According to RPBE + transition-state theory with r²SCAN vibrations, Ti-Si divacancy in TiSi2 [Fddd] (with a the shortest axis and c the longest) (remark: the same calculation in r2SCAN missed its lab check on diffusion in compounds; a lower path may exist) has a log10(D_defect,c / cm² s⁻¹) at 300 °C of -14.7. According to RPBE + transition-state theory with r²SCAN vibrations, the Si atom adsorbed on the Si termination of MnP-type NiSi(011) (non-reconstructed surface, lowest-γ termination) (remark: the same calculation in r2SCAN missed its lab check on pure metals' adatoms) has a base-10 logarithm of the defect diffusion coefficient (cm²/s) parallel to [100] at 300 °C of -7.4, a lg(δD) for surface mass transport parallel to [100], δD in cm³/s, T = 100 °C, stoichiometric crystal of -20.0, a lg(δD) for surface mass transport parallel to [100], δD in cm³/s, T = 300 °C, stoichiometric crystal of -16.1 and a lg(δD) for surface mass transport parallel to [100], δD in cm³/s, T = 400 °C, stoichiometric crystal of -15.0. According to PBEsol + transition-state theory with r²SCAN vibrations, Pt-Al divacancy in PtAl [P213] (remark: the same calculation in r2SCAN missed its lab check on diffusion in compounds; a lower path may exist) has a log10 of the defect diffusion coefficient in cm²/s at 300 °C of -12.4. According to r²SCAN + transition-state theory with r²SCAN vibrations, paired Hf and Si vacancies in hafnium monosilicide [Pnma, #62] (remark: this method missed its lab check on diffusion in compounds; a lower path may exist) has a log10 of the defect diffusion coefficient along the a axis in cm²/s at 300 °C of -21.0. At the RPBE + transition-state theory with r²SCAN vibrations level, the Cu adatom on CuAl(11-1) (C2/m, Al termination) (outermost atoms shifted to the lowest minimum found at (1×1) periodicity, cell choice β = 125°) (remark: the same calculation in r2SCAN missed its lab check on pure metals' adatoms; its lowest form is Cu on Al's site plus Al adatom; a lower form of the defect may exist; this form of the face wouldn't be stable in equilibrium; the path runs obliquely to this direction) shows a log10 D_defect (cm²/s) at 300 °C, ⊥ [1-10] of -5.1, a log10 surface mass diffusivity δD [cm³/s], stoichiometric crystal, across [1-10], 100 °C of -21.5, a log10 surface mass diffusivity δD [cm³/s], stoichiometric crystal, across [1-10], 300 °C of -17.2 and a log10 surface mass diffusivity δD [cm³/s], stoichiometric crystal, across [1-10], 400 °C of -16.0. According to PBEsol + transition-state theory with r²SCAN vibrations, the Mo surface vacancy on bcc Mo(321) (surface reconstruction not considered) (remark: the same calculation in r2SCAN missed its lab check on pure metals' adatoms; a lower path may exist) has a log10 D_defect (cm²/s) at 300 °C, ⊥ [-111] of -23.3, a log10[δ_s D_s (cm³/s)] across [-111] at T = 100 °C of -51.1, a log10[δ_s D_s (cm³/s)] across [-111] at T = 300 °C of -36.0 and a log10[δ_s D_s (cm³/s)] across [-111] at T = 400 °C of -31.9. According to PBEsol + transition-state theory with r²SCAN vibrations, a native silicon interstitial in zirconium monosilicide [Cmcm, #63] (remark: the same calculation in r2SCAN missed its lab check on diffusion in compounds) has a log10(D_defect,c / cm² s⁻¹) at 300 °C of -18.5. At the PBEsol + transition-state theory with r²SCAN vibrations level, Ti vacancy in TiSi [Pnma] (remark: the same calculation in r2SCAN missed its lab check on diffusion in compounds) shows a log10(D_defect,c / cm² s⁻¹) at 300 °C of -31.7. According to RPBE + transition-state theory with r²SCAN vibrations, a native iridium interstitial in iridium monosilicide [Pnma, #62] (remark: the same calculation in r2SCAN missed its lab check on diffusion in compounds; the perfect crystal would probably distort at 0 K; the crystal distorts easily, so it may depend on the cell) has a log10 of the defect diffusion coefficient along the b axis in cm²/s at 300 °C of -17.8. At the r²SCAN + transition-state theory with r²SCAN vibrations level, the Au vacancy on Al-terminated P21/m AuAl(001) (ideally cleaved surface, lowest-energy termination, cell angle β = 92°) (remark: this method missed its lab check on pure metals' adatoms; its lowest form is Au vacancy plus Al on Au's site plus Au on Al's site; a lower path may exist; may depend on the cell's size; may not be converged with the cell's size; this ideal face wouldn't be stable in equilibrium) shows a log10 D_defect (cm²/s) at 300 °C, ⊥ [010] of -11.7. At the PBEsol + transition-state theory with r²SCAN vibrations level, a single Al vacancy on Al3Li(111) (L1_2 phase, Al/Li termination) (most stable rearrangement of the surface atoms found with 1×1 periodicity) (remark: the same calculation in r2SCAN missed its lab check on pure metals' adatoms; its lowest form is Al vacancy plus Li on Al's site plus Al on Li's site; a lower form of the defect may exist; this form of the face wouldn't be stable in equilibrium) shows a base-10 logarithm of the defect diffusion coefficient (cm²/s) parallel to [10-1] at 300 °C of -7.7, a lg(δD) for surface mass transport parallel to [10-1], δD in cm³/s, T = 100 °C, stoichiometric crystal of -23.1, a lg(δD) for surface mass transport parallel to [10-1], δD in cm³/s, T = 300 °C, stoichiometric crystal of -18.7 and a lg(δD) for surface mass transport parallel to [10-1], δD in cm³/s, T = 400 °C, stoichiometric crystal of -17.5. At the RPBE + transition-state theory with r²SCAN vibrations level, the Zr adatom on Al-terminated D023 Al3Zr(001) (ideal cut, lowest-energy termination) (remark: the same calculation in r2SCAN missed its lab check on pure metals' adatoms; its lowest form is Zr on Al's site plus Al adatom; this ideal face wouldn't be stable in equilibrium) shows a log10 of the defect diffusivity in cm²/s at 300 °C of -19.1, a log10 [δ_sD_s (cm³/s)], 100 °C, stoichiometric compound of -47.0, a log10 [δ_sD_s (cm³/s)], 300 °C, stoichiometric compound of -34.0 and a log10 [δ_sD_s (cm³/s)], 400 °C, stoichiometric compound of -30.5. At the r²SCAN + transition-state theory with r²SCAN vibrations level, Al on Cu's site paired with one Cu vacancy in Cu2Al3 [P-3m1] (remark: this method missed its lab check on diffusion in compounds; a lower path may exist) shows a log₁₀(D_d / cm² s⁻¹) of the defect itself at 300 °C, perpendicular to the c axis of -12.2. At the PBEsol + transition-state theory with r²SCAN vibrations level, a native aluminum interstitial in Al6 Re1 [Cmcm, #63] (remark: the same calculation in r2SCAN missed its lab check on diffusion in compounds) shows a log10(D_defect,c / cm² s⁻¹) at 300 °C of -5.3. According to r²SCAN + transition-state theory with r²SCAN vibrations, the Nb adatom on the Al-terminated (001) surface of tetragonal Al3Nb (Strukturbericht D0_22) (non-reconstructed surface, lowest-γ termination) (remark: this method missed its lab check on pure metals' adatoms; its lowest form is Nb on Al's site plus Al adatom; uses lower magnetic states in which it wasn't relaxed; this ideal face wouldn't be stable in equilibrium) has a log10 of the defect diffusivity in cm²/s at 300 °C of -24.0, a log10 [δ_sD_s (cm³/s)], 100 °C, stoichiometric compound of -56.5, a log10 [δ_sD_s (cm³/s)], 300 °C, stoichiometric compound of -40.7 and a log10 [δ_sD_s (cm³/s)], 400 °C, stoichiometric compound of -36.3. According to r²SCAN + transition-state theory with r²SCAN vibrations, the Al adatom on Al-terminated Cmmm Al2Ti(001) (ideal cut, lowest-energy termination, with the a axis shorter than b) (remark: this method missed its lab check on pure metals' adatoms; this ideal face wouldn't be stable in equilibrium) has a base-10 logarithm of the defect diffusion coefficient (cm²/s) parallel to [100] at 300 °C of -7.7. According to r²SCAN + transition-state theory with r²SCAN vibrations, the Mo adatom on Al/Mo-terminated A15 Mo3Al(100) (non-reconstructed surface, lowest-γ termination) (remark: this method missed its lab check on pure metals' adatoms; a lower path may exist; may include the magnetism of the slab's underside; uses lower magnetic states in which it wasn't relaxed; this ideal face wouldn't be stable in equilibrium) has a log₁₀ D_defect (cm²/s, 300 °C, faster of two orthogonal surface axes) of -21.6, a common logarithm of the thickness–diffusivity product δD (cm³/s) for surface mass transport at 100 °C, stoichiometric crystal, faster of two perpendicular surface directions of -48.6, a common logarithm of the thickness–diffusivity product δD (cm³/s) for surface mass transport at 300 °C, stoichiometric crystal, faster of two perpendicular surface directions of -35.2 and a common logarithm of the thickness–diffusivity product δD (cm³/s) for surface mass transport at 400 °C, stoichiometric crystal, faster of two perpendicular surface directions of -31.5. At the PBEsol + transition-state theory with r²SCAN vibrations level, a native vanadium interstitial in vanadium trialuminide [I4/mmm, #139] (D0_22 structure) (remark: the same calculation in r2SCAN missed its lab check on diffusion in compounds; a lower path may exist) shows a log₁₀(D_d / cm² s⁻¹) of the defect itself at 300 °C, perpendicular to the c axis of -10.4. At the RPBE + transition-state theory with r²SCAN vibrations level, the Si adatom on Si-terminated C40 TaSi2(10-10) (top atoms shifted to the lowest form found in the cut's own cell) (remark: the same calculation in r2SCAN missed its lab check on pure metals' adatoms; its lowest form is Si vacancy plus 2 × Si adatom; a lower path may exist; this form of the face wouldn't be stable in equilibrium) shows a base-10 logarithm of the defect diffusion coefficient (cm²/s) parallel to [010] at 300 °C of -11.9. According to r²SCAN + transition-state theory with r²SCAN vibrations, the Al adatom on Ca-terminated C15 Al2Ca(100) (ideal cut, lowest-energy termination) (remark: this method missed its lab check on pure metals' adatoms; uses lower magnetic states in which it wasn't relaxed; this ideal face wouldn't be stable in equilibrium) has a log10 defect diff. coeff. (cm²/s) at 300 °C (slower of two orthogonal in-plane axes) of -9.3, a log10 of the surface mass-transport diffusivity δD (cm³/s) at 100 °C along the slower of two perpendicular surface axes of the stoichiometric crystal of -25.7, a log10 of the surface mass-transport diffusivity δD (cm³/s) at 300 °C along the slower of two perpendicular surface axes of the stoichiometric crystal of -20.1 and a log10 of the surface mass-transport diffusivity δD (cm³/s) at 400 °C along the slower of two perpendicular surface axes of the stoichiometric crystal of -18.5. At the r²SCAN + transition-state theory with r²SCAN vibrations level, Si_Hf-V_Hf pair in dihafnium silicide [I4/mcm, #140] (remark: this method missed its lab check on diffusion in compounds) shows a log10(D_defect,c / cm² s⁻¹) at 300 °C of -19.0. According to RPBE + transition-state theory with r²SCAN vibrations, the silicon vacancy on the silicon-terminated (021) face of C49-type ZrSi2 (surface reconstruction not considered) (remark: the same calculation in r2SCAN missed its lab check on pure metals' adatoms; another, rearranged cut of this plane is lower; this ideal face wouldn't be stable in equilibrium) has a log10 D_defect (cm²/s) at 300 °C, ⊥ [100] of -16.4, a log10 surface mass diffusivity δD [cm³/s], stoichiometric crystal, across [100], 100 °C of -37.6, a log10 surface mass diffusivity δD [cm³/s], stoichiometric crystal, across [100], 300 °C of -27.8 and a log10 surface mass diffusivity δD [cm³/s], stoichiometric crystal, across [100], 400 °C of -25.0. According to PBEsol + transition-state theory with r²SCAN vibrations, the silicon vacancy on the silicon-terminated (0001) face of CaSi2 (R-3m) (non-reconstructed surface, lowest-γ termination) (remark: the same calculation in r2SCAN missed its lab check on pure metals' adatoms; this ideal face wouldn't be stable in equilibrium) has a log10 of the defect diffusivity in cm²/s at 300 °C of -1.5, a log10 [δ_sD_s (cm³/s)], 100 °C, stoichiometric compound of -23.6, a log10 [δ_sD_s (cm³/s)], 300 °C, stoichiometric compound of -18.1 and a log10 [δ_sD_s (cm³/s)], 400 °C, stoichiometric compound of -16.5. At the PBEsol + transition-state theory with r²SCAN vibrations level, Al_Pt-V_Pt pair in Al3 Pt2 [P-3m1, #164] (remark: the same calculation in r2SCAN missed its lab check on diffusion in compounds; a lower path may exist) shows a log10(D_defect,c / cm² s⁻¹) at 300 °C of -29.8. At the r²SCAN + transition-state theory with r²SCAN vibrations level, Al_Ni-V_Ni pair in Al3 Ni5 [Cmmm, #65] (a < b setting) (remark: this method missed its lab check on diffusion in compounds; a lower path may exist) shows a log10 of the defect diffusion coefficient along the b axis in cm²/s at 300 °C of -22.1. At the RPBE + transition-state theory with r²SCAN vibrations level, Hf-Si divacancy in HfSi2 [Cmcm] (remark: the same calculation in r2SCAN missed its lab check on diffusion in compounds; a lower path may exist) shows a log10(D_defect,c / cm² s⁻¹) at 300 °C of -19.5. At the RPBE + transition-state theory with r²SCAN vibrations level, the Pd atom adsorbed on the Pd termination of Fe2P-type Pd2Si(11-20) (non-reconstructed surface, lowest-γ termination) (remark: the same calculation in r2SCAN missed its lab check on pure metals' adatoms; the vibrations may not be converged with the k-points; a lower path may exist; this ideal face wouldn't be stable in equilibrium; the crystal distorts easily, so it may depend on the cell; may be far off, as the crystal is nearly unstable; an unusually small prefactor, for which the harmonic approximation is untested) shows a log10 D_defect (cm²/s) at 300 °C, ⊥ [001] of -12.6. According to PBEsol + transition-state theory with r²SCAN vibrations, Sc vacancy in ScSi [Cmcm] (remark: the same calculation in r2SCAN missed its lab check on diffusion in compounds) has a log10(D_defect,c / cm² s⁻¹) at 300 °C of -21.1. According to PBEsol + transition-state theory with r²SCAN vibrations, the Si vacancy on Pt-terminated I4/mmm Pt2Si(101) (ideal cut, lowest-energy termination) (remark: the same calculation in r2SCAN missed its lab check on pure metals' adatoms; a lower path may exist; this ideal face wouldn't be stable in equilibrium) has a base-10 logarithm of the defect diffusion coefficient (cm²/s) parallel to [010] at 300 °C of -19.8, a lg(δD) for surface mass transport parallel to [010], δD in cm³/s, T = 100 °C, stoichiometric crystal of -62.3, a lg(δD) for surface mass transport parallel to [010], δD in cm³/s, T = 300 °C, stoichiometric crystal of -43.2 and a lg(δD) for surface mass transport parallel to [010], δD in cm³/s, T = 400 °C, stoichiometric crystal of -37.8. According to RPBE + transition-state theory with r²SCAN vibrations, a cobalt vacancy defect in cobalt disilicide [Fm-3m, #225] (remark: the same calculation in r2SCAN missed its lab check on diffusion in compounds; the vibrations may not be converged with the k-points; an unusually small prefactor, for which the harmonic approximation is untested) has a log10 of the defect diffusion coefficient in cm²/s at 300 °C of -22.9. According to r²SCAN + transition-state theory with r²SCAN vibrations, paired Ru and Si vacancies in Ru2 Si1 [Pnma, #62] (remark: this method missed its lab check on diffusion in compounds; its lowest form is 2 × Ru vacancy plus Ru on Si's site; a lower path may exist; uses lower magnetic states in which it wasn't relaxed) has a log10 of the defect diffusion coefficient along the b axis in cm²/s at 300 °C of -19.2. At the PBEsol + transition-state theory with r²SCAN vibrations level, paired Mo and Si vacancies in pentamolybdenum trisilicide [I4/mcm, #140] (remark: the same calculation in r2SCAN missed its lab check on diffusion in compounds; a lower path may exist) shows a log10(D_defect,c / cm² s⁻¹) at 300 °C of -18.4.